Computed values

As3Cl14Br [I4/m] | r²SCAN | formation energy: -0.6 eV per atom
Sn2C3 [Imma] | PET-OMAD-S (machine-learned potential) (remark: doubtful: it includes the strain energy of another functional's geometry) | formation energy: 1.0 eV per atom
ordered Cd0.6Hg0.4S [Imm2] | GGA-PBEsol | formation energy: -0.4 eV per atom
ordered InGaS2.5Se0.5 [C2] | PET-OMat-S+D3(BJ) (machine-learned potential) | volume: 21 Å³ per atom
Y6Al2CN [P4/mmm] | SevenNet-0 (machine-learned potential) | shear modulus (Hill average): 34.04 GPa | Young's modulus (Hill average): 88.39 GPa | elastic constant C11: 138.2 GPa | elastic constant C12: 42.32 GPa | elastic constant C13: 40.96 GPa | elastic constant C33: 133.0 GPa
CoPdZrSi2 [F222] | HSE | computed band gap: 0.0 eV
TiNiSi2 [P4/mmm] | r²SCAN | volume: 13 Å³ per atom
ordered HgSnS0.5Te1.5 [Pmmm] | MACE-MPA-0 (machine-learned potential) | volume: 29 Å³ per atom